First-principles data

TlInBr3 in R3, Al substituting for Tl (site 1 of 2), 1 in 6 by DD-r2SCANH → calculated maximum bandgap in the neighbourhood of the Fermi energy 2.882 eV, calculated electronic gap between occupied and empty levels 2.882 eV